First-principles data

CsSbCl6 in C2/c was studied in r2SCAN+rVV10, where its energy above the hull (EAH) equals 0.0 meV/atom, its E_coh per atom equals 2.83 eV per atom, its D_calc equals 3.36 g/cm3 and its formation energy per atom including spin-orbit coupling equals -1.391 eV per atom. Ra3Fe2AmO9 in P-3m1 was studied in r2SCAN+U, where its energy above the hull (EAH) equals 31 meV/atom, its D_calc equals 9.04 g/cm3 and its formation energy per atom including spin-orbit coupling equals -2.507 eV per atom.